Relaxed structures from a DFT study of Zn on Al's site at the Al core of the 30° Shockley partial in AlSb (F-43m)

They can include metastable forms and reference structures, such as a clean host or a free molecule. Learned potentials proposed many of the starting structures, and made any amorphous part.

The defect in the dipole's cell (Al287Sb288Zn, charge -1), relaxed in r2SCAN:
576
Lattice="23.3494 -21.4254 1.0394 22.1577 21.4254 -0.9375 0 0 17.4789" pbc="T T T"
Sb 13.612 10.259 -0.403
Al 16.154 11.148 -0.263
Al 31.293 11.138 -0.328
Sb 18.731 6.685 -0.212
Sb 26.311 6.667 -0.178
Al 21.261 7.566 -0.176
Al 28.827 7.551 -0.237
Sb 21.229 10.239 -0.19
Sb 28.79 10.225 -0.241
Al 23.753 11.124 -0.185
Sb 16.174 13.824 -0.235
Al 18.711 14.708 -0.156
Al 26.27 14.688 -0.178
Al 18.803 4.014 -0.14
Al 26.389 3.993 -0.118
Sb 23.753 13.799 -0.145
Sb 18.776 17.382 -0.063
Sb 26.297 17.364 -0.095
Al 24.004 0.432 0.039
Al 16.573 0.46 0.046
Al 21.312 18.279 -0.036
Sb 14.118 -0.486 0.135
Al 29.274 -3.122 0.249
Al 14.141 -3.168 0.299
Sb 34.49 -3.895 0.396
Al 11.684 -6.867 0.501
Al 34.433 -6.574 0.511
Sb 11.711 -4.237 0.508
Sb 9.134 -7.631 0.643
Al 6.641 -3.149 0.773
Zn 37.022 -3.073 0.909
Sb 6.696 -0.456 0.933
Al 4.245 0.486 1.046
Sb 44.892 -0.464 1.169
Al 42.385 0.435 1.236
Sb 4.607 3.143 1.321
Sb 37.199 -0.445 1.392
Al 7.174 4.016 1.394
Sb 7.238 6.695 1.494
Al 37.58 4.077 1.621
Sb 37.619 6.742 1.66
Al 9.789 7.558 1.699
Sb 12.44 3.078 1.825
Sb 35.07 3.265 1.816
Al 32.588 7.617 1.807
Sb 32.567 10.279 1.832
Al 12.346 11.195 1.755
Sb 14.912 6.687 1.866
Sb 30.096 6.676 1.939
Sb 17.429 10.249 1.934
Sb 10.436 -0.668 1.997
Al 14.969 4.011 1.951
Al 30.165 3.997 2.004
Sb 22.527 6.671 2.017
Al 17.449 7.574 1.959
Al 25.049 7.555 2.007
Sb 25.013 10.229 1.996
Al 19.962 11.135 1.992
Al 27.531 11.113 1.952
Sb 19.974 13.81 2.03
Sb 27.52 13.785 1.988
Sb 32.76 -0.454 2.12
Sb 20.078 3.115 2.067
Sb 27.657 3.104 2.069
Al 22.602 3.998 2.081
Al 22.501 14.7 2.05
Sb 22.556 17.376 2.141
Al 25.078 18.281 2.117
Sb 25.306 -0.459 2.218
Al 20.24 0.447 2.243
Al 27.82 0.43 2.179
Sb 17.731 -0.448 2.291
Al 12.82 0.451 2.252
Sb 20.396 -18.304 2.4
Al 22.912 -17.395 2.361
Sb 22.989 -14.717 2.443
Al 22.99 -6.688 2.447
Sb 22.928 -4.014 2.374
Al 17.877 -3.121 2.403
Al 25.452 -3.13 2.378
Al 17.97 -13.805 2.509
Al 25.515 -13.824 2.452
Sb 17.976 -11.133 2.535
Sb 25.545 -11.146 2.482
Al 28.077 -10.258 2.527
Al 20.492 -10.248 2.484
Sb 20.469 -7.574 2.465
Sb 28.072 -7.581 2.497
Sb 15.376 -4.03 2.499
Sb 30.566 -4.006 2.477
Al 33.106 -3.091 2.493
Al 15.419 -6.706 2.55
Al 30.607 -6.683 2.573
Al 10.398 -3.282 2.62
Al 35.091 0.715 2.597
Sb 33.169 -11.173 2.685
Al 12.935 -10.289 2.676
Sb 12.92 -7.625 2.711
Sb 35.722 -7.537 2.724
Al 7.872 -6.756 2.842
Sb 7.885 -4.091 2.906
Al 38.274 -6.664 2.989
Sb 38.316 -4.005 3.042
Al 8.161 0.46 3.002
Al 40.858 -3.158 3.18
Sb 3.078 -0.461 3.239
Al 0.581 0.455 3.302
Sb 41.143 -0.48 3.405
Al 38.64 0.402 3.485
Sb 8.501 3.086 3.562
Sb 38.804 3.105 3.759
Al 11.077 3.918 3.942
Sb 11.075 6.621 3.914
Al 36.366 7.61 3.864
Al 33.871 4.179 4.009
Sb 33.827 6.82 4.001
Al 13.61 7.563 4.026
Sb 13.612 10.256 3.966
Al 31.309 11.138 4.038
Al 28.835 7.564 4.129
Sb 28.797 10.238 4.127
Al 16.155 11.14 4.111
Sb 16.176 13.816 4.14
Sb 16.256 3.115 4.177
Sb 31.428 3.104 4.177
Al 18.793 4.003 4.233
Al 26.391 3.995 4.247
Sb 18.725 6.676 4.158
Sb 26.321 6.67 4.188
Al 21.256 7.562 4.195
Sb 21.231 10.237 4.178
Al 23.756 11.126 4.185
Sb 23.766 13.804 4.221
Al 18.712 14.702 4.222
Al 26.286 14.696 4.19
Al 31.532 0.405 4.321
Sb 23.878 3.107 4.274
Sb 18.777 17.378 4.32
Sb 26.341 17.377 4.27
Al 21.306 18.279 4.343
Sb 21.538 -0.454 4.415
Sb 29.026 -0.461 4.41
Al 24.044 0.436 4.394
Al 16.408 0.452 4.444
Sb 24.162 -18.291 4.539
Al 21.661 -3.125 4.55
Al 19.142 -17.399 4.601
Al 26.697 -17.385 4.553
Sb 26.779 -14.708 4.64
Al 21.729 -13.822 4.636
Sb 24.258 -7.579 4.642
Sb 19.149 -4.018 4.584
Sb 26.729 -4.022 4.587
Al 29.258 -3.125 4.624
Sb 13.878 -0.467 4.562
Sb 19.214 -14.718 4.676
Al 29.319 -13.82 4.708
Sb 21.749 -11.144 4.667
Sb 29.36 -11.138 4.726
Al 16.718 -10.254 4.731
Al 24.273 -10.255 4.663
Sb 16.696 -7.584 4.72
Al 19.208 -6.69 4.652
Al 26.788 -6.696 4.668
Al 14.098 -3.137 4.673
Sb 14.213 -11.158 4.83
Al 31.902 -10.243 4.844
Sb 31.921 -7.55 4.783
Sb 34.494 -3.899 4.762
Al 11.624 -6.695 4.878
Al 34.46 -6.6 4.875
Sb 11.59 -3.997 4.892
Sb 9.129 -7.618 5.012
Al 6.707 -3.155 5.138
Al 37.094 -3.111 5.236
Sb 6.975 -0.472 5.243
Al 35.123 0.717 5.216
Al 4.443 0.455 5.377
Sb 44.818 -0.462 5.565
Al 42.315 0.445 5.636
Sb 37.435 -0.476 5.712
Sb 4.638 3.129 5.68
Al 7.193 4.007 5.743
Sb 7.249 6.689 5.851
Al 37.607 4.082 5.958
Sb 37.626 6.745 6.03
Sb 35.118 3.232 6.135
Al 9.796 7.556 6.062
Al 12.347 11.185 6.125
Sb 12.399 3.051 6.217
Sb 14.899 6.667 6.24
Al 32.58 7.629 6.212
Sb 32.564 10.288 6.217
Al 14.946 3.985 6.33
Al 30.153 4.004 6.342
Sb 30.088 6.681 6.309
Al 17.441 7.558 6.33
Sb 17.43 10.234 6.303
Al 27.531 11.108 6.323
Sb 20.084 3.114 6.434
Sb 27.647 3.106 6.44
Al 22.606 3.998 6.449
Sb 22.531 6.67 6.384
Al 25.052 7.553 6.373
Sb 25.013 10.226 6.365
Al 19.963 11.124 6.361
Sb 19.984 13.8 6.397
Sb 27.516 13.779 6.363
Al 22.509 14.697 6.415
Sb 32.968 -0.391 6.468
Sb 22.572 17.374 6.502
Al 25.092 18.286 6.473
Sb 17.761 -0.454 6.592
Sb 25.273 -0.463 6.61
Al 20.262 0.446 6.574
Al 27.776 0.432 6.579
Al 22.903 -17.391 6.734
Sb 20.383 -18.298 6.773
Sb 22.985 -14.713 6.814
Al 25.511 -13.814 6.824
Sb 20.467 -7.574 6.842
Al 22.988 -6.69 6.821
Sb 15.378 -4.036 6.84
Sb 22.924 -4.017 6.751
Sb 30.595 -3.985 6.838
Al 17.878 -3.126 6.757
Al 25.446 -3.132 6.752
Al 12.664 0.432 6.805
Al 17.976 -13.804 6.875
Sb 17.977 -11.132 6.91
Sb 25.547 -11.137 6.851
Al 20.493 -10.248 6.857
Al 28.082 -10.248 6.9
Sb 28.084 -7.569 6.866
Al 15.424 -6.71 6.905
Al 30.623 -6.668 6.942
Al 33.135 -3.043 6.873
Al 12.934 -10.292 7.013
Sb 12.923 -7.63 7.006
Sb 33.17 -11.174 7.053
Sb 35.715 -7.546 7.105
Al 7.867 -6.767 7.221
Al 10.373 -3.277 7.195
Sb 7.864 -4.106 7.313
Al 38.265 -6.691 7.358
Sb 38.307 -4.011 7.468
Sb 3.125 -0.453 7.532
Al 40.866 -3.136 7.553
Al 0.624 0.457 7.618
Al 8.001 0.489 7.558
Sb 10.369 -0.66 7.811
Sb 41.055 -0.457 7.824
Al 38.543 0.468 7.96
Sb 8.462 3.117 7.953
Sb 38.783 3.145 8.139
Al 36.361 7.615 8.232
Al 11.055 3.933 8.324
Al 33.873 4.052 8.349
Sb 11.066 6.631 8.287
Sb 13.613 10.255 8.336
Sb 33.852 6.727 8.358
Al 13.606 7.562 8.397
Al 31.293 11.139 8.412
Sb 16.277 3.115 8.543
Sb 31.394 3.13 8.535
Sb 18.733 6.681 8.527
Al 28.826 7.552 8.503
Sb 21.232 10.236 8.549
Sb 28.789 10.225 8.499
Al 16.158 11.134 8.476
Sb 16.185 13.813 8.503
Al 31.615 0.465 8.613
Sb 23.872 3.104 8.647
Al 18.803 4.011 8.599
Al 26.388 3.994 8.621
Sb 26.311 6.667 8.561
Al 21.263 7.563 8.563
Al 23.756 11.122 8.555
Sb 23.757 13.797 8.594
Al 18.724 14.699 8.583
Al 26.274 14.688 8.561
Sb 26.302 17.364 8.645
Sb 29.102 -0.452 8.744
Sb 18.792 17.375 8.678
Al 21.328 18.281 8.705
Sb 21.489 -0.453 8.797
Al 24.002 0.432 8.777
Al 16.573 0.459 8.785
Sb 24.174 -18.291 8.9
Al 26.709 -17.387 8.909
Al 21.644 -3.124 8.921
Sb 14.118 -0.486 8.875
Al 19.142 -17.398 8.979
Sb 19.21 -14.717 9.049
Sb 26.784 -14.711 9
Al 21.728 -13.822 9.008
Sb 21.753 -11.144 9.037
Al 24.277 -10.253 9.034
Sb 24.265 -7.577 9.011
Al 19.193 -6.688 9.024
Al 26.795 -6.69 9.036
Sb 19.13 -4.014 8.956
Sb 26.743 -4.014 8.952
Al 14.141 -3.168 9.039
Al 29.276 -3.119 8.988
Al 29.326 -13.831 9.071
Sb 29.361 -11.146 9.094
Al 16.706 -10.255 9.102
Sb 16.678 -7.581 9.093
Sb 34.466 -3.905 9.15
Sb 14.189 -11.138 9.2
Al 31.901 -10.249 9.214
Sb 31.915 -7.556 9.157
Al 11.683 -6.867 9.241
Sb 11.711 -4.237 9.248
Al 34.451 -6.608 9.258
Sb 9.134 -7.63 9.383
Al 6.644 -3.149 9.513
Al 37.031 -3.068 9.649
Sb 6.697 -0.455 9.673
Al 4.247 0.486 9.786
Sb 44.898 -0.463 9.908
Al 42.394 0.442 9.976
Sb 37.197 -0.407 10.113
Sb 4.608 3.144 10.06
Al 7.175 4.015 10.133
Sb 7.238 6.694 10.233
Al 37.579 4.073 10.36
Sb 37.617 6.738 10.398
Al 9.79 7.555 10.439
Al 32.587 7.616 10.547
Al 12.347 11.18 10.498
Sb 12.44 3.077 10.564
Sb 35.072 3.252 10.553
Sb 14.912 6.685 10.605
Sb 32.566 10.278 10.573
Sb 10.436 -0.668 10.737
Al 14.969 4.009 10.69
Al 30.164 3.997 10.744
Sb 30.094 6.675 10.679
Al 17.451 7.568 10.697
Al 25.049 7.555 10.747
Sb 17.433 10.243 10.672
Sb 25.013 10.228 10.737
Al 19.965 11.13 10.731
Al 27.531 11.113 10.693
Sb 27.521 13.785 10.728
Sb 20.077 3.113 10.808
Sb 27.655 3.105 10.809
Al 22.601 3.998 10.821
Sb 22.528 6.67 10.757
Sb 19.98 13.806 10.771
Al 22.506 14.698 10.789
Sb 32.743 -0.457 10.859
Al 27.817 0.431 10.919
Sb 22.563 17.374 10.882
Al 25.083 18.281 10.857
Sb 25.303 -0.46 10.957
Sb 17.731 -0.449 11.031
Al 20.239 0.446 10.982
Al 12.821 0.451 10.992
Sb 20.398 -18.301 11.139
Al 22.916 -17.393 11.1
Sb 22.926 -4.015 11.112
Al 17.876 -3.122 11.143
Al 25.449 -3.131 11.116
Sb 22.989 -14.716 11.182
Al 17.969 -13.809 11.248
Al 25.516 -13.824 11.191
Sb 25.546 -11.146 11.221
Al 20.491 -10.25 11.224
Sb 20.468 -7.576 11.204
Sb 28.073 -7.581 11.237
Al 22.989 -6.689 11.186
Sb 15.375 -4.03 11.239
Sb 30.567 -4.009 11.216
Sb 17.974 -11.136 11.274
Al 28.079 -10.258 11.268
Al 15.418 -6.706 11.29
Al 30.609 -6.686 11.319
Al 33.101 -3.082 11.276
Sb 33.167 -11.175 11.427
Al 12.933 -10.289 11.416
Al 10.399 -3.282 11.36
Al 35.059 0.712 11.368
Sb 12.919 -7.625 11.451
Sb 35.718 -7.55 11.478
Al 7.872 -6.755 11.582
Sb 7.886 -4.091 11.647
Al 38.271 -6.698 11.719
Al 8.162 0.46 11.743
Sb 38.322 -4.021 11.808
Al 40.885 -3.149 11.913
Sb 3.078 -0.461 11.979
Al 0.582 0.455 12.045
Sb 41.149 -0.477 12.144
Al 38.647 0.389 12.26
Sb 8.5 3.086 12.302
Sb 38.8 3.096 12.496
Al 36.365 7.607 12.603
Al 11.077 3.917 12.681
Sb 11.075 6.62 12.654
Sb 33.828 6.813 12.738
Sb 13.612 10.252 12.709
Al 33.871 4.171 12.75
Al 13.61 7.56 12.766
Al 16.155 11.138 12.844
Al 31.308 11.138 12.777
Sb 16.256 3.115 12.917
Sb 31.427 3.1 12.916
Sb 18.725 6.676 12.899
Sb 26.32 6.669 12.929
Al 21.256 7.562 12.935
Al 28.835 7.564 12.869
Sb 21.23 10.237 12.919
Sb 28.797 10.237 12.867
Al 23.756 11.126 12.925
Sb 16.175 13.814 12.876
Al 26.286 14.696 12.93
Sb 23.877 3.107 13.014
Al 18.793 4.003 12.974
Al 26.39 3.994 12.988
Sb 23.765 13.803 12.963
Al 18.711 14.701 12.957
Sb 26.341 17.377 13.012
Sb 29.021 -0.464 13.149
Al 24.043 0.436 13.134
Al 31.527 0.401 13.073
Sb 18.774 17.376 13.062
Al 21.304 18.278 13.079
Sb 21.537 -0.454 13.155
Al 16.408 0.452 13.184
Sb 24.162 -18.291 13.28
Al 19.142 -17.405 13.342
Al 26.697 -17.386 13.293
Sb 19.149 -4.019 13.323
Sb 26.725 -4.024 13.323
Al 21.66 -3.126 13.289
Sb 13.878 -0.467 13.302
Sb 19.21 -14.723 13.416
Sb 26.779 -14.709 13.38
Al 21.727 -13.825 13.375
Al 29.318 -13.821 13.448
Sb 21.747 -11.147 13.406
Al 24.272 -10.257 13.402
Sb 24.256 -7.581 13.38
Al 19.207 -6.691 13.392
Al 26.786 -6.698 13.407
Al 14.098 -3.138 13.413
Al 29.254 -3.128 13.366
Sb 29.359 -11.139 13.466
Al 16.718 -10.256 13.471
Sb 16.696 -7.585 13.459
Sb 31.919 -7.553 13.528
Sb 34.487 -3.902 13.524
Sb 14.212 -11.161 13.568
Al 31.901 -10.245 13.587
Al 11.624 -6.695 13.618
Al 34.458 -6.605 13.632
Sb 11.59 -3.997 13.632
Sb 9.129 -7.618 13.752
Al 6.707 -3.155 13.878
Al 37.086 -3.118 14.02
Sb 6.974 -0.472 13.983
Al 35.121 0.702 13.984
Al 4.443 0.454 14.117
Sb 44.813 -0.464 14.305
Al 42.309 0.441 14.394
Sb 4.637 3.128 14.42
Sb 37.435 -0.482 14.475
Al 7.193 4.006 14.483
Sb 7.248 6.688 14.59
Al 37.606 4.077 14.703
Sb 37.626 6.741 14.767
Al 9.795 7.556 14.801
Sb 35.117 3.226 14.878
Al 32.58 7.627 14.949
Al 12.345 11.191 14.867
Sb 12.399 3.051 14.957
Sb 14.899 6.668 14.981
Sb 30.089 6.68 15.048
Sb 17.425 10.24 15.042
Sb 32.564 10.287 14.955
Al 14.946 3.986 15.069
Al 30.153 4.002 15.083
Sb 22.53 6.671 15.124
Al 17.439 7.563 15.069
Al 25.051 7.554 15.113
Sb 25.012 10.227 15.105
Al 19.96 11.129 15.1
Al 27.53 11.108 15.063
Sb 19.977 13.804 15.138
Sb 27.515 13.78 15.104
Sb 32.959 -0.411 15.211
Sb 20.084 3.115 15.174
Sb 27.647 3.104 15.179
Al 22.606 3.999 15.189
Al 22.503 14.698 15.154
Sb 22.564 17.374 15.242
Al 25.086 18.285 15.212
Sb 17.761 -0.454 15.332
Sb 25.273 -0.464 15.349
Al 20.262 0.446 15.315
Al 27.777 0.43 15.322
Sb 20.381 -18.301 15.515
Al 22.901 -17.393 15.475
Sb 22.923 -4.017 15.489
Al 17.879 -3.126 15.497
Al 25.445 -3.133 15.491
Al 12.664 0.433 15.544
Sb 22.983 -14.715 15.554
Al 17.975 -13.806 15.616
Al 25.509 -13.816 15.563
Sb 17.976 -11.133 15.648
Sb 25.544 -11.14 15.59
Al 28.079 -10.251 15.64
Al 20.492 -10.249 15.597
Sb 20.466 -7.575 15.581
Sb 28.079 -7.573 15.605
Al 15.425 -6.711 15.645
Al 22.987 -6.691 15.561
Sb 15.378 -4.037 15.579
Sb 30.583 -3.99 15.573
Sb 12.923 -7.63 15.745
Al 30.616 -6.671 15.687
Al 33.127 -3.068 15.654
Sb 33.169 -11.175 15.795
Al 12.934 -10.293 15.752
Sb 35.717 -7.544 15.854
Al 10.372 -3.277 15.935
Al 7.866 -6.767 15.961
Al 38.268 -6.666 16.088
Sb 7.863 -4.106 16.053
Sb 38.284 -4.013 16.232
Al 40.828 -3.15 16.285
Sb 3.122 -0.454 16.271
Al 8.001 0.489 16.298
Al 0.619 0.454 16.36
Sb 10.369 -0.66 16.55
Sb 41.038 -0.466 16.568
Al 38.525 0.468 16.749
Sb 8.462 3.117 16.693
Sb 38.786 3.148 16.879
Sb 11.066 6.632 17.027
Al 36.363 7.615 16.971
Al 11.055 3.934 17.063
Al 33.872 4.055 17.092
Sb 33.853 6.729 17.095
Al 13.605 7.567 17.137
Sb 16.277 3.116 17.283
Sb 31.395 3.129 17.274
Al 31.622 0.463 17.36
Sb 23.873 3.104 17.387
Sb 21.49 -0.453 17.536
Sb 29.106 -0.453 17.484
Sb 24.171 -18.293 17.64
Al 26.706 -17.39 17.648
Al 19.14 -17.395 17.721
Sb 26.781 -14.713 17.74
Al 21.728 -13.821 17.748
Sb 24.264 -7.577 17.75
Sb 19.132 -4.013 17.696
Sb 26.741 -4.015 17.692
Al 21.646 -3.124 17.661
Sb 19.212 -14.715 17.789
Al 29.323 -13.834 17.81
Sb 29.357 -11.151 17.833
Sb 21.753 -11.143 17.776
Al 16.706 -10.255 17.841
Al 24.276 -10.253 17.774
Sb 16.679 -7.581 17.832
Al 19.194 -6.688 17.764
Al 26.794 -6.69 17.776
Sb 14.19 -11.138 17.938
Sb 31.911 -7.563 17.895
Al 31.895 -10.251 17.953
